## MgInCrO4 (No. 91), at a temperature of 300 K
r2SCAN+U results
κ_ph ∥ a: 22 W/mK
lattice thermal conductivity along the b axis: 22 W/mK
lattice thermal conductivity along the c axis: 24 W/mK

## TaOBr2Cl (No. 12), at a temperature of 600 K
r2SCAN+rVV10 results
lattice thermal conductivity along the b axis: 3.7 W/mK

## Rb2NiCl6 (No. 225), at a temperature of 300 K
r2SCAN+U+rVV10 results
lattice heat conductivity: 1.2 W/mK
lattice contribution to thermal conductivity in the isotopically pure limit: 1.2 W/mK
lattice thermal conductivity κ_L for 100 nm grains: 1.0 W/mK
lattice thermal diffusivity: 0.76 mm²/s
constant-volume volumetric heat capacity ρc_v: 1.55 MJ/(m³ K)
heat-capacity-weighted anharmonic linewidth-to-frequency ratio in percent: 4.1

## CsHoZnSe3 (No. 63), at a temperature of 600 K
r2SCAN+rVV10 results
lattice heat conductivity: 0.78 W/mK
lattice contribution to thermal conductivity in the isotopically pure limit: 0.78 W/mK
lattice thermal conductivity κ_L for 100 nm grains: 0.68 W/mK
lattice thermal diffusivity: 0.55 mm²/s
constant-volume volumetric heat capacity ρc_v: 1.40 MJ/(m³ K)
heat-capacity-weighted anharmonic linewidth-to-frequency ratio in percent: 4.4

## Sr3SiP4 (No. 62), at a temperature of 300 K
r2SCAN results
lattice heat conductivity: 1.8 W/mK
lattice contribution to thermal conductivity in the isotopically pure limit: 1.8 W/mK
lattice thermal conductivity κ_L for 100 nm grains: 1.3 W/mK
lattice thermal diffusivity: 1.2 mm²/s
constant-volume volumetric heat capacity ρc_v: 1.53 MJ/(m³ K)
heat-capacity-weighted anharmonic linewidth-to-frequency ratio in percent: 1.9

## Li2MgGeO4 (Pmn21), at 300 K
r2SCAN results
lattice heat conductivity: 19 W/mK
lattice contribution to thermal conductivity in the isotopically pure limit: 20 W/mK
lattice thermal conductivity κ_L for 100 nm grains: 11 W/mK
lattice thermal diffusivity: 6.9 mm²/s
constant-volume volumetric heat capacity ρc_v: 2.72 MJ/(m³ K)
heat-capacity-weighted anharmonic linewidth-to-frequency ratio in percent: 0.84

## digallium pentatelluride (No. 87), at a temperature of 300 K
r2SCAN+rVV10 results
κ_ph ∥ a: 2.5 W/mK
lattice thermal conductivity along the b axis: 2.5 W/mK
lattice thermal conductivity along the c axis: 4.2 W/mK

## K3FeO3 (No. 12), at a temperature of 300 K
r2SCAN+U results
κ_ph ∥ a: 1.6 W/mK
lattice thermal conductivity along the b axis: 1.1 W/mK
lattice thermal conductivity along the c axis: 1.2 W/mK